DFT results

CrPbSTe (R3m) / PBEsol (remark: not the ground state) / formation energy: -0.3 eV per atom
Al7N2P3As2 (Imm2) / PW91 (remark: doubtful) / harmonic average of the effective mass of holes over crystal directions: 0.363 m_0